We ran PET-OMAD-S (machine-learned potential) on Mg4AlInB12 (Immm, no. 71) and found that its G_VRH is 82.58 GPa, its Young's modulus (Voigt–Reuss–Hill average) is 212.1 GPa, its ω_max(Γ) of the simulation cell is 828.5 cm⁻¹, its excess enthalpy over a mechanical mixture of P6/mmm Mg2AlB6 and P6/mmm Mg2InB6 is 25.60 meV/atom, its Hill-averaged Poisson ratio is 0.284 and its longitudinal sound speed in the polycrystalline material is 8.772 km s⁻¹.
We ran PET-MAD-S 1.6 (machine-learned potential) on Cd2In3GaS8 (C2, no. 5) and found that its G_VRH is 16.17 GPa, its Young's modulus (Voigt–Reuss–Hill average) is 42.02 GPa, its ω_max(Γ) of the simulation cell is 341.1 cm⁻¹, its excess enthalpy over a mechanical mixture of Ama2 CdIn2S4 and Ama2 CdGa2S4 is 3.535 meV/atom, its Hill-averaged Poisson ratio is 0.300 and its longitudinal sound speed in the polycrystalline material is 3.666 km s⁻¹.
When MgCu2ZrC2 (P4/mmm) is calculated with MACE-MPA-0 (machine-learned potential), the G_VRH is 63.67 GPa, the Young's modulus (Voigt–Reuss–Hill average) is 163.9 GPa, the elastic stiffness constant C11 is 243.2 GPa, the elastic stiffness constant C12 is 62.55 GPa, the elastic stiffness constant C13 is 57.68 GPa and the elastic stiffness constant C33 is 322.5 GPa.
We ran MACE-MPA-0 (machine-learned potential) on Lu2GeSiO7 (Cm, no. 8) and found that its G_VRH is 61.27 GPa, its Young's modulus (Voigt–Reuss–Hill average) is 161.5 GPa, its ω_max(Γ) of the simulation cell is 993.7 cm⁻¹, its Hill-averaged Poisson ratio is 0.318, its longitudinal sound speed in the polycrystalline material is 5.976 km s⁻¹ and its polycrystalline transverse sound velocity is 3.088 km s⁻¹.
When Y2TaNbO8 (P2, no. 3) is calculated with MACE-MPA-0 (machine-learned potential), the G_VRH is 61.57 GPa, the Young's modulus (Voigt–Reuss–Hill average) is 160.8 GPa, the ω_max(Γ) of the simulation cell is 766.2 cm⁻¹, the excess enthalpy over a mechanical mixture of P2/c YTaO4 and P2/c YNbO4 is 0.511 meV/atom, the Hill-averaged Poisson ratio is 0.306 and the longitudinal sound speed in the polycrystalline material is 5.907 km s⁻¹.
When MgZnSi2O6 (Cm, no. 8) is calculated with MACE-MPA-0 (machine-learned potential), the G_VRH is 45.79 GPa, the Young's modulus (Voigt–Reuss–Hill average) is 124.8 GPa and the ω_max(Γ) of the simulation cell is 889.8 cm⁻¹.
We ran MACE-MPA-0 (machine-learned potential) on ThGeO4 (I41/amd) and found that its G_VRH is 54.54 GPa, its Young's modulus (Voigt–Reuss–Hill average) is 145.8 GPa, its elastic stiffness constant C11 is 244.1 GPa, its elastic stiffness constant C12 is 58.33 GPa, its elastic stiffness constant C13 is 109.7 GPa and its elastic stiffness constant C33 is 331.6 GPa.
We ran PET-MAD-S 1.6 (machine-learned potential) on CdHgMgZnSe4 (Aem2, no. 39) and found that its G_VRH is 17.86 GPa, its Young's modulus (Voigt–Reuss–Hill average) is 47.93 GPa, its ω_max(Γ) of the simulation cell is 285.6 cm⁻¹ and its excess enthalpy over a mechanical mixture of Pmm2 CdHgZn2Se4 and Pmm2 CdHgMg2Se4 is 1.566 meV/atom.
When In2PSb (R3m, no. 160) is calculated with PET-MAD-S 1.6 (machine-learned potential), the G_VRH is 23.23 GPa, the Young's modulus (Voigt–Reuss–Hill average) is 60.58 GPa, the elastic stiffness constant C11 is 84.71 GPa, the elastic stiffness constant C12 is 34.43 GPa, the elastic stiffness constant C13 is 31.94 GPa and the elastic stiffness constant C33 is 97.77 GPa.
We ran GGA-PBEsol on Al2CTe (R3m) and found that its G_VRH is 32.52 GPa, its Young's modulus (Voigt–Reuss–Hill average) is 83.83 GPa, its elastic stiffness constant C11 is 134.2 GPa, its elastic stiffness constant C12 is 34.57 GPa, its elastic stiffness constant C13 is 34.99 GPa and its elastic stiffness constant C33 is 118.9 GPa.
When cubic perovskite potassium manganese fluoride (Pm-3m, no. 221) is calculated with GGA-PBEsol, the G_VRH is 28.22 GPa, the Young's modulus (Voigt–Reuss–Hill average) is 74.90 GPa, the elastic stiffness constant C11 is 128.8 GPa, the elastic stiffness constant C12 is 44.03 GPa, the elastic stiffness constant C44 is 21.37 GPa and the largest local spin magnetic moment μ_spin is 4.584 Bohr magnetons. As measured, it has a shear modulus of 30.96 GPa (cubic perovskite, 298 K, Hill average of single-crystal elastic constants, ultrasonic pulse), a C11 of 115.3 GPa (perovskite, 293 K, sound velocity), a C12 of 40.5 GPa (cubic, single crystal, Brillouin scattering), a C44 of 25.6 GPa (cubic, single crystal, Brillouin scattering) and an ordered moment of 5.1 μB (perovskite, for Mn, neutron diffraction).
When Ni3RuSi8 (Pm-3m) is calculated with PET-OMat-S (machine-learned potential), the G_VRH is 42.28 GPa, the Young's modulus (Voigt–Reuss–Hill average) is 116.3 GPa, the ω_max(Γ) of the simulation cell is 422.2 cm⁻¹, the excess enthalpy over a mechanical mixture of Fm-3m NiSi2 and Fm-3m RuSi2 is -36.51 meV/atom, the Hill-averaged Poisson ratio is 0.376 and the longitudinal sound speed in the polycrystalline material is 6.484 km s⁻¹.
When SnGe3SSe3 (Pm, no. 6) is calculated with rev-vdW-DF2, the G_VRH is 19.43 GPa, the Young's modulus (Voigt–Reuss–Hill average) is 47.65 GPa and the Hill-averaged Poisson ratio is 0.226.
When GeSnSiN4 (Cm) is calculated with PET-OMat-S (machine-learned potential), the G_VRH is 135.3 GPa, the Young's modulus (Voigt–Reuss–Hill average) is 330.5 GPa, the ω_max(Γ) of the simulation cell is 857.0 cm⁻¹ and the excess enthalpy over a mechanical mixture of R3m GeSi2N4 and R3m GeSn2N4 is 60.66 meV/atom.
We ran MACE-MPA-0 (machine-learned potential) on InAl2GaSb4 (Pmm2) and found that its G_VRH is 23.01 GPa, its Young's modulus (Voigt–Reuss–Hill average) is 59.59 GPa, its ω_max(Γ) of the simulation cell is 282.1 cm⁻¹, its excess enthalpy over a mechanical mixture of Pmm2 InGa3Sb4 and Pmm2 InAl3Sb4 is -3.195 meV/atom, its Hill-averaged Poisson ratio is 0.295 and its Vickers hardness HV from an empirical formula is 3.474 GPa.
When MgZn2S2Se (I-4m2, no. 119) is calculated with PET-OMat-S (machine-learned potential), the G_VRH is 26.03 GPa, the Young's modulus (Voigt–Reuss–Hill average) is 68.15 GPa, the elastic stiffness constant C11 is 103.3 GPa, the elastic stiffness constant C12 is 27.23 GPa, the elastic stiffness constant C13 is 48.30 GPa and the elastic stiffness constant C33 is 80.87 GPa.
We ran SevenNet-l3i5 (machine-learned potential) on Tl2VCS (P-6m2, no. 187) and found that its G_VRH is 27.32 GPa, its Young's modulus (Voigt–Reuss–Hill average) is 73.49 GPa, its elastic stiffness constant C11 is 148.4 GPa, its elastic stiffness constant C12 is 115.1 GPa, its elastic stiffness constant C13 is 12.81 GPa and its elastic stiffness constant C33 is 151.7 GPa.
When Ta3Nb3CN2 (P3, no. 143) is calculated with PET-MAD-S 1.6 (machine-learned potential), the G_VRH is 101.9 GPa, the Young's modulus (Voigt–Reuss–Hill average) is 266.0 GPa, the ω_max(Γ) of the simulation cell is 613.8 cm⁻¹, the excess enthalpy over a mechanical mixture of P31m TaNbN and P31m TaNbC is -15.55 meV/atom, the Hill-averaged Poisson ratio is 0.305 and the longitudinal sound speed in the polycrystalline material is 5.566 km s⁻¹.
When Co2AgCu2 (C2/m, no. 12) is calculated with EAM (force field), the G_VRH is 31.25 GPa, the Young's modulus (Voigt–Reuss–Hill average) is 86.78 GPa, the Hill-averaged Poisson ratio is 0.389, the longitudinal sound speed in the polycrystalline material is 4.340 km s⁻¹, the polycrystalline transverse sound velocity is 1.853 km s⁻¹ and the θD from the mean sound velocity is 266.0 K.
When Sr5P3O12 (P-1, no. 2) is calculated with SevenNet-0 (machine-learned potential), the G_VRH is 25.57 GPa, the Young's modulus (Voigt–Reuss–Hill average) is 67.81 GPa, the ω_max(Γ) of the simulation cell is 756.8 cm⁻¹, the Hill-averaged Poisson ratio is 0.326, the longitudinal sound speed in the polycrystalline material is 4.641 km s⁻¹ and the polycrystalline transverse sound velocity is 2.357 km s⁻¹.
When cadmium zirconate (R32, no. 155) is calculated with MACE-MPA-0 (machine-learned potential), the G_VRH is 34.95 GPa, the Young's modulus (Voigt–Reuss–Hill average) is 96.17 GPa, the elastic stiffness constant C11 is 203.6 GPa, the elastic stiffness constant C12 is 127.2 GPa, the elastic stiffness constant C13 is 86.35 GPa and the elastic stiffness constant C33 is 170.9 GPa.
When Ca3Ag3AsP2 (P-62m, no. 189) is calculated with PET-MAD-S 1.6 (machine-learned potential), the G_VRH is 41.73 GPa, the Young's modulus (Voigt–Reuss–Hill average) is 104.1 GPa, the elastic stiffness constant C11 is 119.6 GPa, the elastic stiffness constant C12 is 39.67 GPa, the elastic stiffness constant C13 is 43.42 GPa and the elastic stiffness constant C33 is 128.0 GPa.
When MnFePdNi (Pmm2, no. 25) is calculated with PET-OMat-S (machine-learned potential), the G_VRH is 61.56 GPa, the Young's modulus (Voigt–Reuss–Hill average) is 161.8 GPa, the Hill-averaged Poisson ratio is 0.314, the longitudinal sound speed in the polycrystalline material is 5.090 km s⁻¹, the polycrystalline transverse sound velocity is 2.651 km s⁻¹ and the θD from the mean sound velocity is 374.9 K.
We ran MACE-MPA-0 (machine-learned potential) on CoCuAl (I4mm) and found that its G_VRH is 64.18 GPa, its Young's modulus (Voigt–Reuss–Hill average) is 168.7 GPa, its elastic stiffness constant C11 is 188.3 GPa, its elastic stiffness constant C12 is 135.7 GPa, its elastic stiffness constant C13 is 131.5 GPa and its elastic stiffness constant C33 is 184.8 GPa.
We ran GGA-PBE on Cu2In2SSe3 (C2, no. 5) (remark: doubtful) and found that its G_VRH is 21.55 GPa, its Young's modulus (Voigt–Reuss–Hill average) is 57.29 GPa and its Hill-averaged Poisson ratio is 0.329.
We ran PET-OMat-S (machine-learned potential) on InGa5P3As3 (P31m, no. 157) and found that its G_VRH is 37.94 GPa, its Young's modulus (Voigt–Reuss–Hill average) is 94.64 GPa, its ω_max(Γ) of the simulation cell is 329.5 cm⁻¹, its excess enthalpy over a mechanical mixture of P3m1 In2PAs and P3m1 Ga2PAs is 14.66 meV/atom, its Hill-averaged Poisson ratio is 0.247 and its Vickers hardness HV from an empirical formula is 5.730 GPa.
When Si4Ge2CSn (Pm) is calculated with PET-MAD-S 1.6 (machine-learned potential), the G_VRH is 51.21 GPa, the Young's modulus (Voigt–Reuss–Hill average) is 127.2 GPa, the ω_max(Γ) of the simulation cell is 746.3 cm⁻¹, the Hill-averaged Poisson ratio is 0.242, the longitudinal sound speed in the polycrystalline material is 6.031 km s⁻¹ and the polycrystalline transverse sound velocity is 3.518 km s⁻¹.
When Si3Ge2Sn (Cm, no. 8) is calculated with PET-OMat-S (machine-learned potential), the G_VRH is 42.20 GPa, the Young's modulus (Voigt–Reuss–Hill average) is 103.6 GPa, the Hill-averaged Poisson ratio is 0.227, the Vickers hardness HV from an empirical formula is 6.373 GPa, the longitudinal sound speed in the polycrystalline material is 5.434 km s⁻¹ and the polycrystalline transverse sound velocity is 3.229 km s⁻¹.
When TaWMo2 (P2/m, no. 10) is calculated with EAM (force field), the G_VRH is 115.2 GPa, the Young's modulus (Voigt–Reuss–Hill average) is 301.1 GPa and the Hill-averaged Poisson ratio is 0.308.
When In2AlGaO6 (Cm) is calculated with MACE-MPA-0 (machine-learned potential), the G_VRH is 58.90 GPa, the Young's modulus (Voigt–Reuss–Hill average) is 153.8 GPa, the ω_max(Γ) of the simulation cell is 723.0 cm⁻¹, the excess enthalpy over a mechanical mixture of C2/m InAlO3 and C2/m InGaO3 is 6.409 meV/atom, the Hill-averaged Poisson ratio is 0.305 and the longitudinal sound speed in the polycrystalline material is 6.127 km s⁻¹.
We ran SevenNet-l3i5 (machine-learned potential) on MoNi (P4/mmm) and found that its G_VRH is 57.19 GPa, its Young's modulus (Voigt–Reuss–Hill average) is 160.7 GPa, its elastic stiffness constant C11 is 345.0 GPa, its elastic stiffness constant C12 is 278.9 GPa, its elastic stiffness constant C13 is 237.1 GPa and its elastic stiffness constant C33 is 337.5 GPa.
We ran r²SCAN on InGa3P2As2 (Pm) and found that its G_VRH is 44.91 GPa, its Young's modulus (Voigt–Reuss–Hill average) is 112.1 GPa, its excess enthalpy over a mechanical mixture of Pmn21 In2PAs and Pmn21 Ga2PAs is 14.88 meV/atom, its Hill-averaged Poisson ratio is 0.248, its Vickers hardness HV from an empirical formula is 6.781 GPa and its longitudinal sound speed in the polycrystalline material is 5.244 km s⁻¹.